{"formula": "Zr4Fe2As3", "sg": "Amm2", "xc": "DFT-r2SCAN", "longitudinal speed of sound in a polycrystal [km/s]": 5.645, "transverse speed of sound in a polycrystal [km/s]": 3.191, "elastic Debye temperature [K]": 408.3}
{"formula": "TaMo3Se4Te4", "sg": "Cm", "case": "neutral Mo vacancy (site 1 of 3), 24-atom cell, from the pure elements", "xc": "DFT-PBEsol", "remark": "doubtful: it includes the strain energy of another functional's geometry", "formation energy [eV]": 3.5}
{"formula": "Y6Co2Zn", "sg": "No. 71", "case": "substitutional Ta on the Y site (13-fold site), on 1 of 24 sublattice sites", "xc": "SG4", "density of states within about 0.4 eV of the Fermi level [states/eV per atom]": 1.019}
{"formula": "Rb2HgGeSe4(0 0 1) surface", "sg": "No. 121", "case": "t_film = 17.3 Å", "xc": "vdW-DF3-opt2", "remark": "doubtful: it includes the strain energy of another functional's geometry", "surface energy [J/m2]": 0.7}
{"formula": "Ta2V2CN3", "sg": "P3m1", "xc": "r²SCAN+D3(BJ)", "density of states within about 0.4 eV of the Fermi level [states/eV per atom]": 0.636}
{"formula": "Ti2PBi", "sg": "P63/mmc", "case": "(11-20) surface, 9.1 Å film", "xc": "EV93", "work function [eV]": 3.7}
{"formula": "Y2CrMnO6", "sg": "No. 14", "case": "neutral vacant Y site, periodic cell with 40 atoms", "xc": "DFT-PBEsol", "remark": "not the ground state", "net spin moment of the cell [μB]": 25, "largest spin moment on one atom [μB]": 2.937}
{"formula": "Ta5Al3", "sg": "Fmmm", "case": "neutral Ta vacancy (11-fold site), 32-atom cell", "xc": "rev-vdW-DF2", "density of states within about 0.4 eV of the Fermi level [states/eV per atom]": 0.567}
{"formula": "In4GaAs5", "sg": "I-4m2", "case": "(100) surface, 4.2 Å film", "xc": "DFT-r2SCAN", "electron affinity [eV]": 3.9}
{"formula": "Mg3Au2Ag2", "sg": "No. 166", "xc": "r²SCAN+SOC", "density of states within about 0.2 eV of the Fermi level [states/eV per atom]": 0.273}
{"formula": "LaTaGe(1 0 0) surface", "sg": "No. 129", "case": "t_film = 4.0 Å", "xc": "MACE-MPA-0 (machine-learned potential)", "surface energy [J/m2]": 1.3}
{"formula": "Y4SbAsSe2", "sg": "P2/m", "case": "Ga substituting for As, 1 in 4", "xc": "DFT (LDA)", "remark": "doubtful: it includes the strain energy of another functional's geometry", "substitution energy [eV]": 2.1}
{"formula": "TiV7O16", "sg": "P1", "xc": "DFT-r2SCAN", "remark": "doubtful: the gap is so narrow that the bands may be crossed or inverted", "calculated band gap [eV]": 0.0}
{"formula": "In7Al28As12S2Sb21", "sg": "No. 1", "case": "widely separated impurity pair", "xc": "DFT-r2SCAN", "shortest distance between the two S atoms [Å]": 8.346}
{"formula": "BaLaAu4", "sg": "No. 119", "case": "substitutional Cu on the Au site (site 1 of 2), on 1 of 20 sublattice sites", "xc": "DFT-PBEsol", "substitution energy [eV]": 0.7}
{"formula": "VPt4", "sg": "No. 87", "xc": "BEEF-vdW", "density of states within about 0.2 eV of the Fermi level [states/eV per atom]": 1.230}
{"formula": "Ni3Cu", "sg": "No. 44", "xc": "PBEsol+DMFT", "largest lasting moment of a d shell in the paramagnet [μB]": 0.312, "largest instantaneous moment of a d shell [μB]": 1.024, "mass enhancement of the quasiparticles": 2.267}
{"formula": "TaW2SnS8", "case": "sheet", "xc": "GAM", "density of states within about 0.4 eV of the Fermi level [states/eV per atom]": 0.286}
{"formula": "BaInP", "sg": "Pnma", "xc": "DFT-r2SCAN", "density of states within about 0.4 eV of the Fermi level [states/eV per atom]": 0.177}
{"formula": "C15 TaV2", "sg": "Fd-3m", "xc": "PBEsol+DMFT", "largest lasting moment of a d shell in the paramagnet [μB]": 0.196, "largest instantaneous moment of a d shell [μB]": 1.860}
{"formula": "YCu4AlGa", "sg": "No. 119", "xc": "DFT-r2SCAN", "density of states within about 0.4 eV of the Fermi level [states/eV per atom]": 0.330, "energy of mixing from YCu4Al2 and YCu4Ga2 in the I4/mmm structure [meV/atom]": -6.255}
{"formula": "PbCdSn2Te4(0 1 0) surface", "sg": "No. 12", "case": "t_film = 11.1 Å", "xc": "rev-vdW-DF2", "calculated band gap [eV]": 0.2}
{"formula": "BaSr3Pd", "sg": "No. 221", "case": "substitutional Rb on the Ba site, on 1 of 8 sublattice sites", "xc": "DFT-HSE06", "density of states within about 0.4 eV of the Fermi level [states/eV per atom]": 0.728}
{"formula": "HfMoZr4N6", "sg": "No. 6", "xc": "rev-vdW-DF2", "remark": "doubtful: it includes the strain energy of another functional's geometry", "formation energy [eV/atom]": -1.7}